When a Si atom (bonded to 2 H and 2 N, and to 2 Ni of the surface) of intact adsorbed SiH2(NHtBu)2 on bare (010) surface of NiSi (space group Pnma, b < a and b < c) (coverage 0.44 × 10¹⁴ cm⁻²) is calculated with r2SCAN+rVV10 (remark: the thin slab distorts; the surface is metastable, as it has a lower form), the height relative to the topmost heavy atom of the surface before adsorption is 1.9 Å.